First-principles data

HSE06 + spin-orbit coupling run on CdSnAsP in I2_12_12_1, #24, p-type transport finished: (PF/τ)_max (300 K, abs(S) ≥ 100 μV/K) = 7.3 ×10¹⁰ W/(m K² s), (PF/τ)_max (600 K, abs(S) ≥ 100 μV/K) = 31 ×10¹⁰ W/(m K² s)
r2SCAN + spin-orbit coupling run on CuTaO3 (copper tantalum oxide) in Pnma, #62, free carriers (electrons) (remark: The undoped crystal's own electrons and holes change the coefficient by 10 μV/K or more up to 10¹⁹ per cm³ at 900 K, and the second set's often at heavier doping and lower temperature too. Those values hang on the gap, and on giving electrons and holes the same relaxation time. r2SCAN usually makes a gap too narrow. HSE06 gives these bands a gap of 2.03 eV) finished: (PF/τ)_max (300 K) = 29 ×10¹⁰ W/(m K² s), (PF/τ)_max (600 K) = 67 ×10¹⁰ W/(m K² s), (PF/τ)_max (900 K) = 100 ×10¹⁰ W/(m K² s)